amorphous InGaZnO4 of low density (5.53 g/cm³), O atom (bonded to 1 Ga and 3 Zn; 3.14 Å from the defect) at an O vacancy holding one H (charge +1; as H on metal; the missing O was bonded to 1 In, 1 Ga and 1 Zn; nearest metals Zn at 1.9 Å, In at 2.1 Å, Ga at 2.7 Å, Zn at 3.4 Å and Zn at 3.4 Å); HSE06 on r²SCAN geometries (remark: such values missed their lab check; a learned potential made the glass; includes a lasting rearrangement of the glass); oxygen-17 quadrupolar coupling C_Q -3.00 MHz
wz-AlN:Mg,Zr with 8.33% Mg and 8.33% Zr as percentages of all cation sites, (0001) layer biaxially strained by +3%, one Al40Mg4Zr4N48 quasirandom cell, no configurational averaging; r²SCAN+rVV10; mean Born effective charge of Al, ⊥ c 2.58 e; average Born effective charge of Al along the c axis 2.79 e; mean Born effective charge of Mg, ⊥ c 1.83 e; average Born effective charge of Mg along the c axis 2.11 e; mean Born effective charge of Zr, ⊥ c 3.76 e; average Born effective charge of Zr along the c axis 4.36 e